First-principles data

tetragonal Ra3Ti2O7 [I4/mmm] was studied in r2SCAN shifted to the HSE06 gap, where its RI (long-wavelength limit) equals 2.20, its high-frequency dielectric constant ε_∞ equals 4.83, its n(589 nm) equals 2.28, its long-wavelength Δn equals 0.046, its birefringence Δn at 589 nm equals 0.048 and its ν_d equals 19.
rhombohedral Cs3Ce3PaSe8 [R-3m] was studied in r2SCAN+rVV10, where its m_e* equals 36.00 mₑ.
trigonal CaAgZn2Al2 [P-3m1] was studied in DFT-r2SCAN, where its ratio of absorption cross-section to particle volume for a small sphere suspended in water at wavelengths of 400 to 700 nm equals 15 μm²/μm³ and its ratio of absorption cross-section to particle volume for a small sphere suspended in water at wavelengths of 700 to 1350 nm equals 5.1 μm²/μm³.
Within r2SCAN+rVV10, monoclinic Rb2LaUSe4 [P2/m] is found to have a mean atomic volume of 33 A^3/atom.
orthorhombic VCoRuIr [Pmmm] was studied in DFT-r2SCAN (remark: metallic, and in good metals electrons carry most of the heat), where its bulk modulus divided by modulus of rigidity equals 1.88, its longitudinal sound velocity v_L equals 5.96 km/s, its transverse speed of sound equals 3.32 km/s, its Debye sound velocity v_D equals 3.70 km/s, its Debye temperature θ_D equals 471 K and its κ_min equals 1.3 W/m-K.
Within DFT-r2SCAN, orthorhombic Pd2In2Sn [Pmmn] is found to have a Pd 4d orbital occupancy per atom of 9.4, a barycentre of the filled part of the Pd 4d band referenced to the Fermi energy of -3.50 eV, an In 5s orbital occupancy per atom of 1.1, a barycentre of the filled part of the In 5s band referenced to the Fermi energy of -5.95 eV, an In 5p orbital occupancy per atom of 2.0 and a barycentre of the filled part of the In 5p band referenced to the Fermi energy of -3.52 eV.
Within DFT-r2SCAN, tetragonal LiSc2SnO [P4/mmm] is found to have a density of states at the Fermi energy of 0.36 per eV per atom.
Within r2SCAN+U, monoclinic Sr2GdMoO6 [P2_1/c] is found to have a total magnetic moment per atom of 0.0 μB/atom.
monoclinic Pr2Cu2Cd [C2/m] was studied in DFT-r2SCAN, where its Pr 5d orbital occupancy per atom equals 2.5, its barycentre of the filled part of the Pr 5d band referenced to the Fermi energy equals -1.90 eV, its Cu 3d orbital occupancy per atom equals 9.7, its barycentre of the filled part of the Cu 3d band referenced to the Fermi energy equals -3.32 eV, its Cd 4d orbital occupancy per atom equals 9.9 and its barycentre of the filled part of the Cd 4d band referenced to the Fermi energy equals -8.89 eV.
rhombohedral Ag3SeO3F3 [R3] was studied in DFT-r2SCAN, where its elastic stiffness C15 equals -3.8 GPa.
Nb2Pd6Pt [C2/m] was studied in DFT-r2SCAN, where its color coordinate L* equals 81, its CIE 1976 a* coordinate equals 0.00, its CIELAB yellow-blue coordinate b* equals 0.00 and its chroma C* equals 0.00.
Within DFT-r2SCAN, Ti6Sb2S [P-62m] is found to have a mean atoms-in-molecules (AIM) basin volume for Ti of 12.7 Å^3, a mean atoms-in-molecules (AIM) basin volume for Sb of 29.1 Å^3 and a mean atoms-in-molecules (AIM) basin volume for S of 19.3 Å^3.